dried amorphous SiO2, with strained, exposed Si and 1.4 free OH per nm², reaction O-H* + Si2Cl6 → O-Si(SiCl3)Cl2* + HCl (first ligand exchange; SiCl3 = trichlorosilyl), 1.45 nm² cell
functional: r2SCAN+rVV10
remark: this method missed its lab check on barriers; may bind too strongly, as part of the slab is held; one patch of a glass that a learned potential made
activation energy from the adsorbed state: 0.88 eV

amorphous-phase GeSe, reaction Ge-Se + H2O → Ge-OH + H-Se of one molecule with one Ge-Se bond, at the bond with the lowest transition state found
functional: PBE0-D3(BJ) on r2SCAN+rVV10 geometries
remark: barely checked against measurements; a learned potential made the glass; probably about 0.2 eV too low, to judge by coupled cluster on molecules
activation barrier ΔE‡ referenced to the molecule's most stable precursor state at the bond: 0.84 eV

amorphous InGaZnO4 with a surface OH density of 6.9 nm⁻², reaction OH* + H2O2 → OOH* + H2O (surface group's replacement), 1.16 nm² cell
functional: r2SCAN+rVV10
remark: not checked against measurements; a higher saddle may lie on the way; one patch of a glass that a learned potential made
activation energy from the adsorbed state: 0.66 eV
barrier height measured from the separated reactants: -0.71 eV
backward activation energy from the adsorbed product complex: 0.30 eV
overall energy barrier including desorption (largest rise from any state to a subsequent one): 1.38 eV

(100) crystal plane of beta-phase ZrF4, as a surface, ligand transfer F* + Ga(CH3)3 → CH3* + GaF(CH3)2, which hands CH3 to a top Zr atom (originally bonded to 6 F), 1.54 nm² cell
functional: HSE06-D3(BJ)//r2SCAN+rVV10
remark: r2SCAN+rVV10 missed its lab check on barriers; a higher saddle may lie on the way; a lower path may exist
activation energy from the adsorbed state: 0.14 eV
E_TS − E_separated reactants: -0.69 eV
backward barrier from the adsorbed product state: 0.20 eV